{"formula": "baddeleyite-type hafnia", "case": "interstitial N atom, overall spin moment 0 μB when the defect charge is +1, 1 μB when it is 0, metastable arrangement when it is +1", "xc": "HSE06 + one-dimensional multiphonon theory", "remark": "a lower electronic state was found; one vibration describes it poorly; the host also self-traps holes; such values missed their lab check badly, and real capture can be far faster", "direct nonradiative multiphonon hole capture cross section at T = 300 K, initial charge state 0 [cm²]": 4.5e-18, "direct nonradiative multiphonon hole capture cross section at T = 150 K, initial charge state 0 [cm²]": 3.9e-18, "direct nonradiative multiphonon hole capture cross section at T = 450 K, initial charge state 0 [cm²]": 5.3e-18, "hole trapping coefficient at 300 K via direct multiphonon emission, trap charge state 0 prior to capture [cm³/s]": 2.9e-11, "local Arrhenius activation energy of the cross-section for capturing a hole at charge 0, near 300 K [eV]": 0.01}